H<sub>2</sub>SO<sub>4</sub>-assisted SiF<sub>3</sub>-NHSiH<sub>3</sub> + H2O reaction (aqueous Si–N cleavage, silicon nitride cluster model), 3 further explicit waters, etchant at 1 mol/L, its parts already together, associative path | ωB97M-V/C-PCM//B3LYP-D4 (remark: this method missed its lab check; no saddle was found, so a constrained structure stands in for it; in ωB97M-V/SMD it lies below a neighboring minimum, so is no barrier from that side) | Gibbs energy of the first transition state relative to the separated reactants (Si-O forms and H transfer, 25 °C) 32.3 kJ/mol
acid hydrolysis of the Si-O bond in Si(OH)<sub>3</sub>-OH by aqueous H<sub>3</sub>O⁺, 6 further explicit waters, etchant at 1 mol/L, associative path | PBE0-D3(BJ)/SMD//B3LYP-D4 (remark: this method missed its lab check; in ωB97M-V/SMD it lies below a neighboring minimum, so is no barrier from that side; probably too high, as the hydronium must stay beside the bond) | Gibbs energy of the first transition state relative to the separated reactants (Si-O forms and H transfer, 25 °C) 63.0 kJ/mol | Gibbs energy of the second transition state relative to the separated reactants (H transfer, 25 °C) 58.7 kJ/mol
the aqueous oxidation of the Si-Si bond of SiF3-Si(SiH3)2GeH3 (a cluster model of SiGe) by HO2⁻, 3 further explicit waters, etchant at 1 mol/L, multistep oxidation | LC-ωPBE-D3(BJ)/SMD//B3LYP-D4 (remark: this method missed its lab check; no saddle was found, so a constrained structure stands in for it) | Gibbs energy of the first transition state relative to the separated reactants (Si-O forms, 25 °C) 29.0 kJ/mol
AlCl2(H2O)-AsH2 + Br2 reaction in water (Al–As bond oxidation, cluster model of AlAs), 3 further explicit waters, etchant at 1 mol/L, multistep oxidation | ωB97M-V/SMD//B3LYP-D4 (remark: this method missed its lab check; no saddle was found, so a constrained structure stands in for it; includes the metal's uptake of water; the metal may hold too few waters) | Gibbs energy of the first transition state relative to the separated reactants (As-Br forms and Br-Br breaks, 25 °C) 7.9 kJ/mol
Si–Cl bond rupture by F⁻(aq) in the post-halogen-etch silicon model cluster Si(SiH<sub>3</sub>)<sub>3</sub>–Cl, 1 further explicit water, etchant at 1 mol/L, associative path | DLPNO-CCSD(T)/CBS//B3LYP-D4 plus ωB97M-V/SMD solvation (remark: this method missed its lab check; no saddle was found, so a constrained structure stands in for it; with so few waters the separated reactants lie too high, so the etchant seems too reactive) | Gibbs energy of the first transition state relative to the separated reactants (Si-F forms, 25 °C) 26.8 kJ/mol | Gibbs energy of the second transition state relative to the separated reactants (Si-Cl breaks, 25 °C) -62.5 kJ/mol
the aqueous cleavage of the Ge-Si bond of GeF3-SiH3 (a cluster model of SiGe) by water, 3 further explicit waters, in pure water, associative path | LC-ωPBE-D3(BJ)/SMD//B3LYP-D4 (remark: this method missed its lab check) | Gibbs energy of the first transition state relative to the separated reactants (Ge-O forms and 2 H transfers, 25 °C) 59.6 kJ/mol | Gibbs energy of the intermediate relative to the separated reactants (adduct, 25 °C) 14.3 kJ/mol | Gibbs energy of the second transition state relative to the separated reactants (Ge-Si breaks and H transfer, 25 °C) 186.4 kJ/mol | Gibbs energy of the product complex relative to the separated reactants (25 °C) -4.4 kJ/mol
cleavage of the GeH-Ge back bond (the Ge-Ge bond) by aqueous OH⁻ at a corner of a ten-atom Ge cluster capped with H, representing a Ge(111) face, 3 further explicit waters, etchant at 1 mol/L, direct path with no adduct | ωB97M-V/SMD//B3LYP-D4 (remark: this method missed its lab check; no saddle was found, so a constrained structure stands in for it) | Gibbs energy of the first transition state relative to the separated reactants (Ge-O forms and Ge-Ge breaks, 25 °C) 85.2 kJ/mol
cleavage of the Si–N bond by aqueous HF<sub>2</sub>⁻ in the SiF<sub>3</sub>-NHSi(CH<sub>3</sub>)<sub>3</sub> cluster model of SiCN, 3 further explicit waters, etchant at 1 mol/L, associative path | ωB97M-V/SMD//B3LYP-D4 (remark: this method missed its lab check; in ωB97M-V/SMD it lies below a neighboring minimum, so is no barrier from that side) | Gibbs energy of the first transition state relative to the separated reactants (Si-F forms and H transfer, 25 °C) 27.8 kJ/mol
aqueous-phase water attack that cleaves the Si-C bond of a low-k carbon-doped oxide model (the SiF<sub>3</sub>-CH<sub>3</sub> cluster), 1 further explicit water, in pure water, associative path | LC-ωPBE-D3(BJ)/SMD//B3LYP-D4 (remark: this method missed its lab check; a structure keeps a stray imaginary mode) | Gibbs energy of the first transition state relative to the separated reactants (Si-O forms, 25 °C) 37.2 kJ/mol
cleavage of the Si–Si bond in the Si cluster model SiF<sub>3</sub>-SiH<sub>2</sub>SiH<sub>3</sub> by aqueous HF<sub>2</sub>⁻, 3 further explicit waters, etchant at 1 mol/L, associative path | PBE0-D3(BJ)/SMD//B3LYP-D4 (remark: this method missed its lab check; no saddle was found, so a constrained structure stands in for it) | Gibbs energy of the first transition state relative to the separated reactants (Si-F forms, 25 °C) 32.5 kJ/mol
HF-mediated Ga–N bond scission in the GaN model cluster Ga(OH)<sub>2</sub>(H<sub>2</sub>O)-NHGa(OH)<sub>2</sub>(H<sub>2</sub>O) in water, 3 further explicit waters, etchant at 1 mol/L, a path on which the metal first binds the new group | r2SCAN-D4/SMD//B3LYP-D4 (remark: this method missed its lab check; includes the metal's uptake of water; the metal may hold too few waters; forms with a further bridge, which can be much lower, were left out) | Gibbs energy of the first transition state relative to the separated reactants (Ga-F forms, 25 °C) -11.2 kJ/mol
NH<sub>3</sub>-mediated Ta–O bond scission in the Ta<sub>2</sub>O<sub>5</sub> model cluster TaO(OH)<sub>2</sub>-OTaO(OH)<sub>2</sub> in water, 3 further explicit waters, etchant at 1 mol/L, a path on which the metal first binds the new group | PBE0-D3(BJ)/SMD//B3LYP-D4 (remark: this method missed its lab check; includes the metal's uptake of water; the metal may hold too few waters; forms with a further bridge, which can be much lower, were left out) | Gibbs energy of the first transition state relative to the separated reactants (Ta-N forms and H transfer, 25 °C) -16.1 kJ/mol | Gibbs energy of the intermediate relative to the separated reactants (with the bond whole and a new group other than water on the metal, 25 °C) -53.1 kJ/mol | Gibbs energy of the second transition state relative to the separated reactants (Ta-O breaks, 25 °C) -18.2 kJ/mol
HF<sub>2</sub>⁻-mediated scission of the Si–As bond in SiF<sub>3</sub>–AsH<sub>2</sub> in water (Si:As cluster model), 3 further explicit waters, etchant at 1 mol/L, associative path | PBE0-D3(BJ)/SMD//B3LYP-D4 (remark: this method missed its lab check; no saddle was found, so a constrained structure stands in for it) | Gibbs energy of the first transition state relative to the separated reactants (Si-F forms, 25 °C) 34.4 kJ/mol
Si–Ge bond oxidation in Si(GeH<sub>3</sub>)(OH)<sub>2</sub>-GeH<sub>3</sub> (SiGe model cluster) by aqueous HO<sub>2</sub>⁻, 2 further explicit waters, etchant at 1 mol/L, multistep oxidation | PBE0-D3(BJ)/SMD//B3LYP-D4 (remark: this method missed its lab check; no saddle was found, so a constrained structure stands in for it) | Gibbs energy of the first transition state relative to the separated reactants (Si-O forms, 25 °C) 25.9 kJ/mol
oxidation of the Si-Si bond in the silicon cluster model SiHF<sub>2</sub>-SiH<sub>3</sub> by H<sub>2</sub>SO<sub>5</sub> in aqueous solution, 3 further explicit waters, etchant at 1 mol/L, its parts already together, multistep oxidation | ωB97M-V/SMD//B3LYP-D4 (remark: this method missed its lab check; in ωB97M-V/SMD it lies below a neighboring minimum, so is no barrier from that side) | Gibbs energy of the first transition state relative to the separated reactants (Si-O forms and H transfer, 25 °C) 46.0 kJ/mol
the aqueous cleavage of the Si-H bond of Si(SiH3)(OH)2-H (a cluster model of silicon) by OH⁻ with N(CH3)4⁺, 3 further explicit waters, etchant at 1 mol/L, its parts already together, associative path | ωB97M-V/SMD//B3LYP-D4 (remark: this method missed its lab check; no saddle was found, so a constrained structure stands in for it) | Gibbs energy of the first transition state relative to the separated reactants (Si-O forms, 25 °C) 22.2 kJ/mol